First-principles data

According to DFT-PBEsol, rhombohedral NiB₂SiO₆ (R3̄) has a magnetization M of 0.20 μB per atom.

According to DFT-HSE06, Co2Pd2Ni3 (Cm) (+4.5% shear strain between [010] and [100]) (remark: doubtful: the cells may be in different spin or electronic states, so their differences needn't come from the stated change) has a magnetization M of 1.03 μB per atom.

At the LDA+SOC level, MnAu6Zn (C2/m) shows a magnetization M of 0.50 μB per atom.

At the DFT (LDA) level, tetragonal Ir-Mn-Al compound IrMn₂Al₃ (P4/mmm) shows a magnetization M of 0.56 μB per atom.

At the MS1 level, NbCoCu4 (F-43m) (on the lattice of NbIrCu4) shows a magnetization M of 0.19 μB per atom.

According to DFT (LDA), tetragonal Co-Ga compound Co₃Ga (I4/mmm) has a magnetization M of 0.85 μB per atom.

At the LAK level, Sr2OsBiO6 (R-3) (remark: doubtful: the run may have ended in a false, metastable or unconverged electronic or spin state) shows a magnetization M of 0.00 μB per atom.

According to DFT-HSE06, monoclinic lithium nickel iodide (LiNiI₄) (P2/m) has a magnetization M of 0.18 μB per atom.

According to DFT-HSE06, ScCo2 (Fd-3m) (on the lattice of UCo2) has a magnetization M of 0.66 μB per atom.

According to SCAN+rVV10, tetragonal vanadium tantalum germanide (VTaGe) (I4/mmm) (on the lattice of HfTaGe) has a magnetization M of 0.72 μB per atom.

At the DFT (LDA) level, Tl2MnF6 (P-3m1) shows a magnetization M of 0.33 μB per atom.

According to DFT-HSE06, TiAgCo2 (P4/mmm) (remark: doubtful) has a magnetization M of 0.44 μB per atom.

According to DFT-PBEsol, orthorhombic iron lead germanide (FePbGe) (Ima2) has a magnetization M of 0.54 μB per atom.

At the DFT-r2SCAN level, monoclinic hafnium manganese sulfide (Hf₂MnS₄) (C2/m) shows a magnetization M of 0.58 μB per atom.

According to DFT-r2SCAN, ReRh5Ni2 (I4/mmm) (at 4 GPa) has a magnetization M of 0.21 μB per atom.

At the DFT-PBEsol level, tetragonal barium manganese oxide (Ba₂Mn₂O₅) (P4/mmm) (remark: not the ground state) shows a magnetization M of 0.83 μB per atom.

According to DFT (LDA), hcp nickel (-1.5% uniaxial strain along [0001]) has a magnetization M of 0.60 μB per atom. In experiments on unstrained Ni (fcc, Fm-3m), the saturation moment per atom is 0.616 μB (ground state, T = 0).

According to DFT-r2SCAN, orthorhombic Rh-Ni compound Rh₂Ni₃ (Immm) (+1.5% biaxial strain in the (001) plane) (remark: doubtful) has a magnetization M of 0.88 μB per atom.

At the DFT-r2SCAN level, rhombohedral triiron carbide (Fe₃C) (R3̄c) (spins up-up-down) shows a magnetization M of 0.52 μB per atom. As measured, Fe3C (cementite, Pnma) has a saturation moment per atom of 1.2 μB (291 K, average per Fe atom at 18 C).

According to DFT-PBEsol, orthorhombic Fe-Pt-Pd-Ir compound FePtPd₃Ir₃ (Pmm2) (spins parallel) has a magnetization M of 0.40 μB per atom.

According to TASK, rhombohedral cesium rubidium gadolinium selenide (CsRb₃Gd₄Se₈) (R3̄m) has a magnetization M of 1.75 μB per atom.

At the DFT-r2SCAN level, Co5Al4 (I4/mmm) shows a magnetization M of 0.81 μB per atom.

At the HLE17 level, monoclinic cesium iridium sulfide (Cs₄IrS₄) (C2/m) (+3% uniaxial strain along [100]) (remark: not the ground state) shows a magnetization M of 0.11 μB per atom.

At the MS-PBEl level, cubic Cr-Mn-Fe compound CrMn₂Fe (Fm3̄m) (remark: doubtful) shows a magnetization M of 1.02 μB per atom.